With DFT (PBEsol), we obtain for InGaAl2O6 [R3] (+0.75% biaxial strain in the (0001) plane) a hole mass (harmonic mean over directions) of 2.518 m_e, an energy relative to the unstrained cell of 1.410 meV/atom and a mean in-plane stress, positive in tension of 3.384 GPa.
With DFT (PBEsol), we obtain for ordered Sn0.5Ge0.5N [Ima2, No. 46] (biaxial ε∥ = +3%, (010) plane) a hole mass (harmonic mean over directions) of 0.680 m_e.
Calculations on rutile magnesium fluoride with PBEsol+D3 yield a hole mass (harmonic mean over directions) of 2.913 m_e.
Calculations on ordered AlSe0.5S0.5 [P-6m2, No. 187] with DFT-LDA yield a hole mass (harmonic mean over directions) of 0.478 m_e.
Calculations on Mg2Hg3Zn3S8 [P3m1] with DFT (PBE) yield a hole mass (harmonic mean over directions) of 0.341 m_e.
Calculations on HfPtS4 [P2/m, No. 10] with PBE+D3(BJ) yield a hole mass (harmonic mean over directions) of 0.573 m_e, a shear modulus (Hill average) of 25.67 GPa, a Young's modulus (Hill average) of 63.90 GPa and a Poisson's ratio (Hill average) of 0.245.
With DFT (PBEsol), we obtain for SnSi2C3 [P3m1] a hole mass (harmonic mean over directions) of 0.482 m_e.
Calculations on LaScF6 [P2/m, No. 10] with DFT (PBEsol) (remark: doubtful) yield a hole mass (harmonic mean over directions) of 5.345 m_e.
Calculations on pre-perovskite lead titanate (+2% uniaxial deformation along [001]) with DFT-LDA yield a hole mass (harmonic mean over directions) of 1.272 m_e.
Calculations on Cs2PbCdCl6 [P4/mmm, No. 123] with DFT (PBEsol) yield a hole mass (harmonic mean over directions) of 0.241 m_e.
With DFT (PBEsol), we obtain for ordered In0.25Ga0.75P0.5As0.5 [Pmm2, No. 25] (biaxial ε∥ = +1%, (001) plane) a hole mass (harmonic mean over directions) of 0.105 m_e, an energy relative to the unstrained cell of 1.453 meV/atom and a mean in-plane stress, positive in tension of 1.085 GPa.
Calculations on InAl3N4 [Cm] with PBE+D3(BJ) (remark: doubtful) yield a hole mass (harmonic mean over directions) of 0.823 m_e.
Calculations on Na4ZrCO6 [C2] (-1.5% biaxial strain in the (010) plane) with DFT (PBE) (remark: doubtful) yield a hole mass (harmonic mean over directions) of 3.402 m_e.
Calculations on Sc3GaO6 [R3, No. 146] (+2.4% uniaxial deformation along [1-100]) with DFT-LDA (remark: doubtful) yield a hole mass (harmonic mean over directions) of 1.276 m_e.
With DFT (PBE), we obtain for 8H-zinc sulfide (biaxial ε∥ = -1.5%, (10-10) plane) a hole mass (harmonic mean over directions) of 0.394 m_e, an energy relative to the unstrained cell of 4.172 meV/atom and a mean in-plane stress, positive in tension of -1.984 GPa. In experiments on unstrained ZnS (phase not stated), the hole mass is 0.57 m_e (weighted average).
Calculations on Li5TaO5 [C2/m, No. 12] (under uniaxial strain of +1.6% in the [100] direction, other dimensions fixed) with rSCAN (remark: doubtful) yield a hole mass (harmonic mean over directions) of 1.839 m_e.
With DFT (PBE), we obtain for pyrochlore indium germanate (biaxial ε∥ = -1%, (110) plane) (remark: doubtful) a hole mass (harmonic mean over directions) of 1.803 m_e.
Calculations on Pb6SSe2Te3 [C2, No. 5] (biaxial ε∥ = +2.4%, (100) plane) with DFT (PBE) yield a hole mass (harmonic mean over directions) of 0.175 m_e, an energy relative to the unstrained cell of 4.799 meV/atom and a mean in-plane stress, positive in tension of 0.976 GPa.
Calculations on La3YO6 [Pm, No. 6] with DFT (PBEsol) (remark: doubtful) yield a hole mass (harmonic mean over directions) of 2.087 m_e.
Calculations on ordered Hf0.25Zr0.5Ti0.25O2 [Amm2, No. 38] with DFT (PBEsol) (remark: doubtful) yield a hole mass (harmonic mean over directions) of 1.623 m_e.
With DFT (PBE), we obtain for ordered AlP0.8As0.2 [Imm2, No. 44] a hole mass (harmonic mean over directions) of 0.450 m_e, a shear modulus (Hill average) of 45.49 GPa and a Young's modulus (Hill average) of 114.6 GPa.
With DFT (PBE), we obtain for YGa2AlAs4 [Pm] (remark: doubtful: the gap is so narrow that the bands may be inverted) a hole mass (harmonic mean over directions) of 0.859 m_e.
With GLLB-SC, we obtain for MoSSe [P-6m2, No. 187] (biaxial ε∥ = +1%, (0001) plane) a hole mass (harmonic mean over directions) of 0.729 m_e.
With SCAN, we obtain for Y2InGaO6 [P-6m2] (+3% biaxial strain in the (0001) plane) (remark: doubtful) a hole mass (harmonic mean over directions) of 1.082 m_e.
With DFT-LDA, we obtain for HfSi7C8 [P3m1] a hole mass (harmonic mean over directions) of 0.880 m_e.
Calculations on Cd5ZnSSe5 [Cm, No. 8] (+1.2% uniaxial deformation along [010]) with DFT (PBE) yield a hole mass (harmonic mean over directions) of 0.178 m_e, an energy relative to the unstrained cell of 0.497 meV/atom and a uniaxial stress, positive in tension of 0.551 GPa.
With DFT (PBEsol), we obtain for LiAgGa2S4 [I-42m, No. 121] (biaxial ε∥ = +1.2%, (001) plane) (remark: doubtful) a hole mass (harmonic mean over directions) of 0.592 m_e.
Calculations on Cd3AlGaSnO8 [Cm] (+2% biaxial strain in the (010) plane) with SCAN (remark: doubtful) yield a hole mass (harmonic mean over directions) of 2.456 m_e.
With revTPSS, we obtain for SrPbTiSnO6 [P4mm, No. 99] (same cell size and shape as BaSrTiSnO6) (remark: doubtful) a hole mass (harmonic mean over directions) of 1.443 m_e.
Calculations on TiSi2O6 [C222, No. 21] (same cell size and shape as SnSi2O6) with DFT (PBE) yield a hole mass (harmonic mean over directions) of 2.297 m_e.
Calculations on Pb2GaSbO6 [P4/mmm, No. 123] with DFT (PBE) (remark: doubtful) yield a hole mass (harmonic mean over directions) of 1.443 m_e.
With r2SCAN meta-GGA, we obtain for ordered Na0.5Li0.5MgF3 [Amm2, No. 38] (P = 5 GPa) a hole mass (harmonic mean over directions) of 2.266 m_e.